Computed values

(Ca, Ta) co-doped monoclinic Hf0.5Zr0.5O2 (P21/c) with 6.25% Ca and 12.5% Ta on the cation sites (0 GPa, Hf13Zr13Ta4Ca2O64 quasirandom supercell, single configuration) was studied in r²SCAN+rVV10, where its ECN(Ta) equals 6.3, its average bond length lav of Ta equals 2.033 Å, its ECN(Hf) equals 6.7, its average bond length lav of Hf equals 2.126 Å, its ECN(Zr) equals 6.7 and its average bond length lav of Zr equals 2.138 Å.
Within r²SCAN+rVV10, polar orthorhombic HfO2 (space group Pca2_1) with 6.25% of the cations replaced by Ca and 12.5% by Ta (0 GPa, Hf26Ta4Ca2O64 quasirandom supercell, single configuration) is found to have an ECN(Ta) of 6.5, an average bond length lav of Ta of 2.043 Å, an ECN(Hf) of 6.7, an average bond length lav of Hf of 2.128 Å, an ECN(Ca) of 6.7 and an average bond length lav of Ca of 2.284 Å.